DFT results

## protonolysis reaction AlH(CH<sub>3</sub>)Cl(g) + H<sub>2</sub>(g) → AlH<sub>2</sub>Cl(g) + CH<sub>4</sub>(g)
ωB97X-D3(BJ) results
newly formed Al–H bond distance in product 1: 1.57 Å
Mayer bond order of the first product's new aluminum–hydrogen bond: 0.95
net atomic charge of Al in the first product by Hirshfeld partitioning: 0.52 e
d(H–C) of the new bond in the second product: 1.10 Å
MBO(H–C) for the new bond in the second product: 1.00